Simulation summary

LDA+SOC run on Zr3In2Si (space group P4/mmm) finished: DOS near E_F (about ±0.2 eV) = 0.620 states/eV per atom